SiGe (F-43m) at a substitutional V doping level of 7.3×10²⁰ cm⁻³ (Ge-site dopant fraction x = 3.12%), ordered alloy, periodic array of neutral dopants, at the undoped r2SCAN lattice, no spin-orbit coupling by LAK on r2SCAN geometries (remark: not checked against measurements) => band centre of the majority-spin V d states in the conduction band above the VBM 1.49 eV, bottom of the majority-spin vanadium d band within the conduction band above the valence-band edge 1.20 eV, top of the V d level in the majority-spin channel of the conduction band above the valence band maximum 1.82 eV, filling fraction of the majority-spin V d state in the conduction band 0.0 %, V weight of the majority-spin V d level in the conduction band 50 %
Si (Fd-3m) substitutionally doped with 1.5×10²¹ cm⁻³ V (3.12 at.%), periodic array of neutral dopants, at the undoped r2SCAN lattice, no spin-orbit coupling by r²SCAN (remark: not checked against measurements; its carriers are neither clearly free nor bound; the valence band edge is ill-defined) => band centre of the majority-spin V d states in the conduction band above the VBM 1.30 eV, bottom of the majority-spin vanadium d band within the conduction band above the valence-band edge 0.91 eV, top of the V d level in the majority-spin channel of the conduction band above the valence band maximum 1.95 eV, filling fraction of the majority-spin V d state in the conduction band 0.0 %, V weight of the majority-spin V d level in the conduction band 53 %